Cs3CrF6 in Fm-3m
functional: DFT-PBEsol
stiffness matrix element C11: 76.76 GPa
stiffness matrix element C12: 14.55 GPa
stiffness matrix element C44: 0.13 GPa
highest zone-center phonon frequency of the computed cell: 529.1 cm^-1
maximum site-projected spin moment: 2.499 μ_B

(101)-oriented NbRh surface in P4/mmm, 9.1 Å film
functional: HSE12s+SOC
theoretical energy band gap: 0.00 eV
experiment: bulk NbRh (L1_0, P4/mmm): band gap 0 eV (a metal, no gap)

InAl4P2As3 in I-4m2, Cd_In defect, 1 in 5
functional: MS0
remark: doubtful
total spin magnetic moment of the cell: 0.937 μ_B

U3RuRh2Sn3 in P-6
functional: PET-OMat-S (machine-learned potential)
enthalpy of formation: -0.40 eV/atom

V2Ni13 in P-1
functional: DFT-PBEsol
bulk modulus: 239 GPa

Hf3ZrSSe7 in P3m1, Bi substituting for Se (site 7 of 7), 1 in 21
functional: r2SCAN+D3(BJ)
cell length a: 3.738 Å
c lattice constant: 24.88 Å
avg. dopant–NN distance (3 neighbors): 3.000 Å
relative variation of the volume per atom: 0.651 %

Sc5SnBi4 in I4/m, (110) surface, 6.6 Å film
functional: DFT (r2SCAN)
electronic DOS in a window of about ±0.2 eV centered on the Fermi energy: 0.562 states/eV per atom

YAgSe2 in P-421m
functional: rSCAN
remark: doubtful: it includes the strain energy of another functional's geometry
enthalpy of formation: -1.44 eV/atom

ScNbSi in P4/nmm
functional: DFT-PBEsol
electronic DOS in a window of about ±0.4 eV centered on the Fermi energy: 0.786 states/eV per atom
stiffness matrix element C11: 118.8 GPa
stiffness matrix element C12: 167.1 GPa
stiffness matrix element C13: 73.79 GPa
stiffness matrix element C33: 253.9 GPa
stiffness matrix element C44: 67.55 GPa

(100)-oriented CoAg3Cu2 surface in C2/m, 16.4 Å film
functional: hybrid DFT (HSE06)
theoretical energy band gap: 0.00 eV

CoCNO2H5Cl2 in C2/c, V_H^{0} defect (site 2 of 3), 48-atom cell
functional: r2SCAN+rVV10
average outward breathing displacement of the defect's nearest neighbours: -0.037 Å
maximum atomic displacement in the host lattice: 0.252 Å

(101)-oriented MgPd5Ag4 surface in P4/mmm, 12.3 Å film
functional: DFT-PBEsol
electronic DOS in a window of about ±0.2 eV centered on the Fermi energy: 0.384 states/eV per atom